Calculated properties

A surface Ga atom (bonded to 4 O, and to N of the adsorbate; 0.8 Å below the adsorbate-free surface's top heavy atom; one of 2 alike) beside intact adsorbed ZrCp(NMe2)3 on amorphous InGaZnO$_{4}$ with 6.9 OH groups/nm² (adsorbed at an areal density of 0.86/nm²) was studied in r²SCAN+rVV10 (remark: one small patch, and a learned potential made the glass; the surface is metastable, as it has a lower form; at best metastable, as a reacted form is lower), where its shortest Ga–O bond equals 1.85 Å, its length of the longest gallium–oxygen bond equals 1.94 Å and its Ga–N bond length to the adsorbate equals 2.07 Å.

A surface Ga atom (bonded to 3 O, and to S of the adsorbate; level with the adsorbate-free surface's top heavy atom; one of 2 alike) beside reacted EtSH (split into C2H5S (on Ga) and H (on O)) on clean β-Ga$_{2}$O$_{3}$(010) slab (adsorbed at an areal density of 0.73/nm²) was studied in r²SCAN+rVV10 (remark: the surface is metastable, as it has a lower form; other products may be lower), where its shortest Ga–O bond equals 1.77 Å, its length of the longest gallium–oxygen bond equals 1.89 Å and its Ga–S bond length to the adsorbate equals 2.38 Å.